- α-GeTe, hole-type charge carriers: HSE06 with spin–orbit coupling Seebeck coefficient at 600 K and a carrier concentration of 1e+18 cm⁻³ 542 uV/K, Seebeck coefficient at 600 K and a carrier concentration of 1e+19 cm⁻³ 369 uV/K, Seebeck coefficient at 600 K and a carrier concentration of 1e+20 cm⁻³ 188 uV/K, Seebeck coefficient at 600 K and a carrier concentration of 1e+21 cm⁻³ 67 uV/K